First-principles data

- InGaZnO4 in the amorphous phase, O atom (bonded to 2 In and 2 Ga; 2.91 Å from the defect) at an O vacancy holding one H (charge +1; as H on metal; the missing O was bonded to 1 In, 1 Ga and 1 Zn; nearest metals Ga at 1.7 Å, Zn at 2.1 Å, In at 2.3 Å, Zn at 2.8 Å and Zn at 3.0 Å): LAK on r2SCAN geometries (remark: such values missed their lab check; a learned potential made the glass) ¹⁷O QCC (C_Q) 0.80 MHz